[r2SCAN] DyHf4O2N4 [Cmcm, #63]: energy of formation = -2.21 eV per atom
[the study of doping limits (r2SCAN, against HSE06's band edges)] CsDySiS4 [P2_12_12_1, #19]: n-type doping limit below the conduction-band bottom = 0.63 eV
[r2SCAN] Tm3HfN4 [Cmmm]: volume = 13.0 Å³ per atom
[r2SCAN] SrMg2Au4 [I4/mmm, #139]: mean energy of a set of vacancies = 0.92 eV
[r2SCAN] Ru3AuAl4 [P4/mmm, #123]: energy of formation = -0.69 eV per atom
[r2SCAN+U] Li4FeNbW2O12 [P1, #1]: net moment = 0.00 μB per atom
[r2SCAN] CaCoO3(130) surface [Cmcm, #63]: adsorption energy of H by r2SCAN = -1.82 eV, adsorption energy of CH3 by r2SCAN = -0.42 eV, adsorption energy of H less that of CH3 by r2SCAN = -1.40 eV
[r2SCAN] LiPb3(101) surface [I4/mmm, #139]: work function = 3.57 eV